{"formula": "the gas-phase protolysis IrCl(CO)3 + CH3OH → Ir(CH3O)(CO)3 + HCl", "xc": "collision-limit rate theory on PBE0-D3(BJ)//ωB97X-D3(BJ)", "remark": "the same calculation in ωB97M-V missed its lab check on rates; no saddle was found, and the real rate may be far lower", "base-10 logarithm of an upper limit to the limiting high-pressure rate constant k∞ in cm³ molecule⁻¹ s⁻¹ at 100 °C": -23.1, "base-10 logarithm of an upper limit to the limiting high-pressure rate constant k∞ in cm³ molecule⁻¹ s⁻¹ at 200 °C": -20.3, "base-10 logarithm of an upper limit to the limiting high-pressure rate constant k∞ in cm³ molecule⁻¹ s⁻¹ at 300 °C": -18.5, "base-10 logarithm of an upper limit to the limiting high-pressure rate constant k∞ in cm³ molecule⁻¹ s⁻¹ at 400 °C": -17.2}
{"formula": "Ru(0001) (clean surface)", "case": "reaction BuPO3H2 → O2P(OH)Bu* + H* (by O-H scission; BuPO3H2 = butylphosphonic acid), simulation cell cross-section 1.01 nm²", "xc": "r2SCAN+rVV10", "dTS(O–H) of the bond cleaved in the reaction [Å]": 1.25, "lower bound on the saddle-point imaginary frequency [1/cm]": 1199, "ZPE correction to the transition-state energy, relative to the separated reactants [eV]": -0.21}